Simulation summary

| compound | system | method | remark | result |
|---|---|---|---|---|
| amorphous In-Zn oxide (In:Zn = 1:3) | random O atom, defect-free | r2SCAN with a full core hole | such values missed their lab check; a learned potential made the glass | mean O K-edge absorption onset over 56 sites (cross-section threshold 0.25 Mb, 1 eV broadening, calibrated to the measured ZnO peak) 531.87 eV; min E_onset of the O K edge (56 sites, σ_abs = 0.25 Mb, broadening 1 eV, aligned to exp. ZnO peak) 530.85 eV; 56-site maximum of the O K-shell photoabsorption threshold Eth (0.25 Mb crossing, 1 eV smearing, calibrated to the experimental ZnO peak position) 532.69 eV; standard deviation (1σ) of the O K-edge absorption onset over 56 sites 0.33 eV; O K-edge absorption onset averaged over the 13 sites bonded to 2 In and 2 Zn (0.25 Mb threshold, 1 eV broadening, calibrated to the measured ZnO peak) 531.75 eV; O K-edge absorption onset averaged over the 4 sites bonded to 3 In and 1 Zn (0.25 Mb threshold, 1 eV broadening, calibrated to the measured ZnO peak) 531.69 eV |
| interfacial As dangling bond backed by two Ga and one Al, with H added, in Al2O3 on As-terminated GaAs(001) | 1.0 Å into the GaAs from interface 2, the lower As-terminated (001) face of GaAs against Al2O3 | r²SCAN | one site in one model; this method missed its lab check | equilibrium As-H bond length, charge state 0 1.520 Å; harmonic As-H stretching-mode wavenumber (q = 0) 2077 cm^-1; anharmonic As-H stretch vibration wavenumber, q = 0 1950 cm^-1; harmonic As-D stretch wavenumber at charge state 0 1479 cm^-1; anharmonic ν(As-D), q = 0 1415 cm^-1 |
| clean NiAl(110) | ordered monolayer of the phosphonic acid C11H26NO3P (R-PO(OH)2 → RPO3H* + ½ H2, R = 11-aminoundecyl), 3.46 molecules per nm², 2 per cell | optB88-vdW on rev-vdW-DF2 geometries | not checked against measurements | reaction energy per molecule relative to the uncoated surface and gas-phase molecules (negative = favorable) -3.71 eV |
| wet-etch step in which aqueous NH2O⁻ breaks the SiH2-Si bond on a Si(100)-like edge of the H-capped Si10 cage | 3 further explicit waters, etchant at 1 mol/L, associative path | PBE0-D3(BJ)/SMD//B3LYP-D4 | this method missed its lab check; the change with temperature is unreliable | per-bond log10 TST rate (rate in s⁻¹) for 1 M etchant at T = 80 °C 2.5 |
| amorphous indium gallium zinc oxide with an atomic ratio of In:Ga:Zn = 3:1:1 | hydroxyl's H at an O vacancy holding two H (charge +2) | HSE06 on r2SCAN geometries | such values missed their lab check, which had only other elements; a learned potential made the glass; some sites include a lasting rearrangement of the glass | ²H C_Q magnitude (mean of 8 sites) 0.245 MHz; smallest absolute ²H quadrupole coupling constant C_Q among 8 sites 0.205 MHz; maximum magnitude of the ²H quadrupolar coupling constant C_Q over 8 sites 0.288 MHz; 1σ spread in the magnitude of C_Q(²H) across 8 sites 0.032 MHz |
| CH2CH2OH adsorbed on Ru(0001) precovered with 9.8 O per nm² | 1.02 nm² cell | r2SCAN+rVV10//rev-vdW-DF2 | the same calculation in rev-vdW-DF2 missed its lab check on clean surfaces | ΔEf (vs. CH4(g), H2O(g), H2(g)) 1.30 eV; change in adsorbate binding energy from the clean surface (positive = weakened, negative = strengthened) 0.13 eV |
| single Mo impurity atom in low-density glassy SiO2 | mean over cells' lowest sites | r2SCAN+rVV10 on r2SCAN geometries | not checked against measurements; the glass is a bond-switching model | (+2/+1) defect level above the top of the valence band 2.36 eV; (+1/0) defect level above the top of the valence band 3.59 eV |
| V_O+NH near the interface of amorphous HfO2 on amorphous In2O3 | 5.4 Å into the amorphous HfO2 from interface 1 | HISS | one site in one model; a metastable level in HSE06; the passivant doesn't stay bonded at the defect; includes a wider rearrangement of the stack; an unsure charge correction; its depth differs with its charge; the same calculation in HSE06 missed its lab check | (+6/+5) charge transition level above the VBM of amorphous In2O3 2.68 eV; (+5/+4) charge transition level above the VBM of amorphous In2O3 1.51 eV |